{"formula": "tetragonal TiCoNiAl3", "sg": "I4/mmm", "xc": "GGA-PBEsol", "energy of mixing from TiNi2Al3 and TiCo2Al3 in the P4/mmm structure [meV/atom]": 17.32, "Poisson's ratio (Hill average)": 0.275, "longitudinal speed of sound in a polycrystal [km/s]": 7.012, "transverse speed of sound in a polycrystal [km/s]": 3.905, "elastic Debye temperature [K]": 551.7}